According to r2SCAN, Ti₂CO (space group I4₁/amd) has a field gradient Vzz (Ti) of -7.60 ×10²¹ V/m², a field gradient's asymmetry (Ti) of 0.84, a quadrupole coupling size (Ti) of 45.4 MHz, a highest NQR line (Ti) of 9.00 MHz, a field gradient Vzz (C) of -0.93 ×10²¹ V/m² and a field gradient's asymmetry (C) of 0.00. According to r2SCAN, Sc₃Ru₃SiAs₂ (space group P6̄2m) has a field gradient Vzz (Sc) of -1.81 ×10²¹ V/m², a field gradient's asymmetry (Sc) of 0.45, a quadrupole coupling size (Sc) of 9.63 MHz, a highest NQR line (Sc) of 2.02 MHz, a field gradient Vzz (Ru) of 1.97 ×10²¹ V/m² and a field gradient's asymmetry (Ru) of 0.31. At the r2SCAN level, Y₃Cu₄Zn₂ (space group C2/m) shows a field gradient Vzz (Zn) of 7.94 ×10²¹ V/m², a field gradient's asymmetry (Zn) of 0.03, a quadrupole coupling size (Zn) of 23.4 MHz and a highest NQR line (Zn) of 7.02 MHz. According to r2SCAN, Sr3Au3Zn2 (space group Cmcm) has a field gradient Vzz (Zn) of 3.16 ×10²¹ V/m², a field gradient's asymmetry (Zn) of 0.04, a quadrupole coupling size (Zn) of 9.33 MHz and a highest NQR line (Zn) of 2.80 MHz. At the r2SCAN level, Y4GaSn3 (space group Pmm2) shows a field gradient Vzz (Ga) of -5.67 ×10²¹ V/m², a field gradient's asymmetry (Ga) of 0.56, a quadrupole coupling size (Ga) of 23.4 MHz and a highest NQR line (Ga) of 12.3 MHz. At the r2SCAN level, YAu₃Al₃ (space group P2₁/m) shows a field gradient Vzz (Y) of 4.98 ×10²¹ V/m² and a field gradient's asymmetry (Y) of 0.82. According to r2SCAN+U, Cu₂NiIrO₆ (space group P1) has a field gradient Vzz (Ni) of 2.74 ×10²¹ V/m², a field gradient's asymmetry (Ni) of 0.15, a quadrupole coupling size (Ni) of 10.7 MHz and a highest NQR line (Ni) of 5.38 MHz. At the r2SCAN level, Y2HfO5 (space group C2/c) shows a field gradient Vzz (Y) of -6.80 ×10²¹ V/m², a field gradient's asymmetry (Y) of 0.71, a field gradient Vzz (Hf) of 19.5 ×10²¹ V/m², a field gradient's asymmetry (Hf) of 0.58, a quadrupole coupling size (Hf) of 1586 MHz and a highest NQR line (Hf) of 328 MHz. At the r2SCAN+rVV10 level, LiZr₃Se₆ (space group P3̄m1) shows a field gradient Vzz (Li) of -0.03 ×10²¹ V/m². At the r2SCAN level, PdGa₆ (space group Cmcm) shows a field gradient Vzz (Pd) of -3.38 ×10²¹ V/m², a field gradient's asymmetry (Pd) of 0.01, a quadrupole coupling size (Pd) of 53.9 MHz and a highest NQR line (Pd) of 16.2 MHz. At the r2SCAN level, Sc₆Ag₅Bi (space group Immm) shows a field gradient Vzz (Bi) of -4.94 ×10²¹ V/m², a field gradient's asymmetry (Bi) of 0.13, a quadrupole coupling size (Bi) of 50.4 MHz and a highest NQR line (Bi) of 8.39 MHz. At the r2SCAN+rVV10 level, C₁₄H₈Cl₃N₃O₅Pb (space group P1̄) shows a field gradient Vzz (Pb) of -17.5 ×10²¹ V/m² and a field gradient's asymmetry (Pb) of 0.35.